Computed values

Within DD-RSH-CAM with spin-orbit coupling, K2PbO3 (space group Cmc21) is found to have a calculated DD-RSH-CAM minimum direct gap minus fundamental gap of 0.00 eV.